Calculated properties

formula  space group  case  functional  remark  electronic DOS in a window of about ±0.4 eV centered on the Fermi energy [states/eV per atom]
Ru7CoAl8  Cmmm, #65  -  DFT-r2SCAN  -  0.696
MgHfZn11  P-1, #2  Ga dopant on a Zn site (next to 10 Zn), 1 out of 22  DFT-PBEsol  -  0.239
cubic Laves phase NbCo2  -  Pb dopant on a Nb site, 1 out of 8  rSCAN  -  1.393
Au5Ag2Zn5  C2/m  Co substituting for Au (next to 4 Ag, 2 Au and 6 Zn), 1 in 15  DFT-HSE06  doubtful  0.250